Compound, Case, Theory, Remark, Result
O-vacancy defect in a-In-Ga-Zn-O of metal composition In:Ga:Zn = 2:1:2 (atomic), "first shell of O site = 1 In + 1 Ga + 1 Zn, mean, n = 4 sites", HSE06, "a learned potential made the glass; not checked against measurements; the RPA puts such levels lower in energy; leaves out sites that trap nothing; some of its traps are shallow in r2SCAN, and may ionise in a larger cell", "+2/0 defect level depth below the conduction band edge (positive = below EC), after any hop to a lower-energy site in each charge state -0.35 eV; ε(+2/0) referenced downward from E_CBM, both charge states constrained to one site 0.11 eV"
monoclinic HfO2, "Ta_i migration, path: the lowest for long-range travel along one line, charge +2", r2SCAN, a rival form or path lies close; the supercell may bias an open shell's anisotropy; not checked against measurements, "lowest principal component of the activation elastic dipole tensor, transition state minus the orientation average of the ground state (positive if the crystal expands) -9.6 eV; intermediate principal value of the saddle-point elastic dipole tensor relative to the orientation-averaged ground state (positive = expansive) 6.4 eV; largest principal value of the saddle-point elastic dipole tensor relative to the orientationally averaged ground-state dipole tensor (positive for lattice expansion) 19.5 eV"
amorphous In-Ga oxide (In:Ga = 3:1), "Ga atom (bonded to 4 O; 3.16 Å from the defect) at an O vacancy holding one H (charge +1; as H on metal; the missing O was bonded to 3 In and 1 Ga; nearest metals In at 2.1 Å, In at 2.4 Å, In at 2.5 Å, Ga at 3.2 Å and Ga at 3.4 Å)", HSE06 on r2SCAN geometries, "such values missed their lab check; a learned potential made the glass; includes a lasting rearrangement of the glass; the sign means little, as η is near 1", gallium-71 quadrupolar coupling C_Q -15.4 MHz
H-elimination step cyclo[CH(CH3)CH2CH2CH2CH2]* → cyclo[C(CH3)CH2CH2CH2CH2]* + H* on an Ir(111) slab, -, RPBE//rev-vdW-DF2, "the reactant is unbound in this method, so this means little", activation energy (Ea) relative to the adsorbed reactant state 1.14 eV
W5 cluster on Pt(111), most stable isomer not lying flat on the surface, r2SCAN+rVV10, the program warned about an electronic state, "minimum intra-cluster W-W bond length 2.43 angstrom; d_min to surface Pt 2.51 angstrom; net atomic charge summed over the cluster, Bader method 2.52 e; net Hirshfeld spin moment of the cluster 0.0 μ_B; cluster–substrate binding energy excluding the relaxation of the detached cluster (positive = bound) 16.24 eV"
gas-phase reaction Zr(tBu)(NMe2)3 → Zr(NMe2)3 + tBu, -, CCSD(T)//PBE0-D3(BJ), not checked against measurements, ΔH_diss(298 K) of the bond 265.3 kJ/mol
CaMgSi2O6 in non-crystalline form, "reaction Ca-O + H2O → Ca-OH + H-O of one molecule with one Ca-O bond, for a single typical 2.27 Å bond, target Ca 6-fold coordinated by O, leaving O attached to 1 Si and 2 Ca at 117° and 135° to the bond", rev-vdW-DF2 on r2SCAN+rVV10 geometries, "barely checked against measurements; a learned potential made the glass; other bonds change too; probably about 0.2 eV too low, to judge by coupled cluster on molecules; the search is unsure in glasses with a metal; the attacked bond doesn't fully break", transition-state energy relative to the gas-phase molecule and pristine glass 1.42 eV
amorphous SiO2 with 4.1 OH/nm², "reaction O-H* + RuO4 → O-RuO3(OH)* at a full inhibitor layer of 2,2,6,6-tetramethyl-3,5-heptanedione (enol) (bound by Hthd + OH* → C11H19O2* + H2O; 1.4 per nm²), less one molecule per cell,, simulation cell cross-section 1.45 nm²", optB88-vdW//r2SCAN+rVV10, not checked against measurements; one patch of a glass that a learned potential made; the slab has a lower form, "transition-state energy referenced to the reactants at infinite separation 0.62 eV; transition-state energy relative to the adsorbed state 1.26 eV; shift of the transition-state energy by the inhibitor, inhibited less uninhibited surface, each at its best site 0.08 eV; ΔE, separated reactants → adsorbed products 0.45 eV"